molybdic oxide-II (No. 11), interstitial Co atom by the study of a defect (r²SCAN+rVV10, against HSE06's band edges) => E<sub>form</sub> (mid-gap Fermi level, growth conditions favoring the defect) 0.84 eV, interstitial incorporation energy of cobalt from its elemental phase, with the Fermi level at the centre of the band gap -1.41 eV
BaNb2O6 (P4), interstitial H by the study of a defect (r²SCAN, against HSE06's band edges) => E<sub>form</sub> (mid-gap Fermi level, growth conditions favoring the defect) -0.76 eV
AgZn<sub>2</sub>InS<sub>4</sub> (No. 121), Li-on-Zn substitution by the study of a defect (r²SCAN, against HSE06's band edges) => E<sub>form</sub> (mid-gap Fermi level, growth conditions favoring the defect) 0.15 eV
Tm3AlO6 (R-3), interstitial Ru by the study of a defect (r²SCAN, against HSE06's band edges) => E<sub>form</sub> (mid-gap Fermi level, growth conditions favoring the defect) 4.57 eV, interstitial incorporation energy of ruthenium from its elemental phase, with the Fermi level at the centre of the band gap 4.57 eV
Cd<sub>2</sub>Be<sub>5</sub>Te<sub>7</sub> (No. 119), interstitial H atom by the study of a defect (r²SCAN+rVV10, against HSE06's band edges) => E<sub>form</sub> (mid-gap Fermi level, growth conditions favoring the defect) 1.47 eV
HgBe<sub>7</sub>Te<sub>8</sub> (No. 156), interstitial H atom by the study of a defect (r²SCAN+rVV10, against HSE06's band edges) => E<sub>form</sub> (mid-gap Fermi level, growth conditions favoring the defect) 1.53 eV
ordered Ga<sub>0.25</sub>Al<sub>0.75</sub>N (No. 31), C-on-N substitution by the study of a defect (r²SCAN+rVV10, against HSE06's band edges, with one trapped carrier's self-interaction removed) => E<sub>form</sub> (mid-gap Fermi level, growth conditions favoring the defect) 2.68 eV
ReGaSi (No. 43), interstitial H atom by the study of a defect (r²SCAN+rVV10, against HSE06's band edges) => E<sub>form</sub> (mid-gap Fermi level, growth conditions favoring the defect) 2.21 eV
ordered In<sub>0.5</sub>Al<sub>0.5</sub>N (No. 1), Zr-on-Al substitution by the study of a defect (r²SCAN+rVV10, against HSE06's band edges) => E<sub>form</sub> (mid-gap Fermi level, growth conditions favoring the defect) -0.80 eV
SrAcAlTiO6 (R3m), interstitial Au by the study of a defect (r²SCAN, against HSE06's band edges) => E<sub>form</sub> (mid-gap Fermi level, growth conditions favoring the defect) 6.86 eV, interstitial incorporation energy of gold from its elemental phase, with the Fermi level at the centre of the band gap 6.86 eV
ordered Sc<sub>0.25</sub>Al<sub>0.75</sub>N (No. 221), F-on-N substitution by the study of a defect (r²SCAN, against HSE06's band edges) => E<sub>form</sub> (mid-gap Fermi level, growth conditions favoring the defect) 0.35 eV
BiW<sub>2</sub>Se<sub>3</sub>SBr<sub>2</sub>Cl (No. 2), As-on-Se substitution by the study of a defect (r²SCAN+rVV10, against HSE06's band edges) => E<sub>form</sub> (mid-gap Fermi level, growth conditions favoring the defect) 0.31 eV